Task: estimate the rev-vdW-DF2 result for palladium adatom on a single layer of GaS in vacuum, with no substrate (remark: not checked against measurements).
Answer: uncharged-defect formation energy (μ_Pd from bulk fcc Pd) 1.90 eV

Q: What does r²SCAN+rVV10 give for Fe interstitial impurity inside a free-standing octahedral (1T) PtSe2 monolayer (remark: not checked against measurements)?
A: The uncharged-defect formation energy (μ_Fe from bulk bcc Fe) is 1.66 eV.

Q: What does r²SCAN+rVV10 give for free-standing monolayer 2H-WS2 with Te replacing S next to a vacancy of S in the opposite S plane (remark: a lower bound, as the guest's own compounds aren't counted; not checked against measurements)?
A: The formation enthalpy of the neutral defect in the W-rich limit, with the Te chemical potential set by solid Te is 2.03 eV and the formation enthalpy of the neutral defect in the S-rich limit, with the Te chemical potential set by solid Te is 4.58 eV.

Q: What does HSE06 give for an adatom of In on free-standing monolayer 1T-HfSe2 (remark: depends on the cell's size; not checked against measurements)?
A: The neutral defect formation energy relative to bulk In is 0.47 eV.

Q: What does r²SCAN+rVV10 give for Bi on Mo's site in free-standing monolayer 2H-MoTe2 (remark: not checked against measurements)?
A: The formation energy when neutral (from solid Bi and bcc Mo) is 3.68 eV.

Q: What does HSE06 give for Ta adsorbed on free-standing single-layer 2H-MoS2 (remark: the same atoms are lower as another defect; not checked against measurements)?
A: The uncharged-defect formation energy (μ_Ta from bulk bcc Ta) is 4.95 eV.

Q: What does HSE06 give for NO-substituted 1T-SnS2 single layer, NO on the S sublattice, free-standing (remark: not checked against measurements)?
A: The formation energy when neutral (from N2 gas, O2 gas and α-S) is 1.14 eV.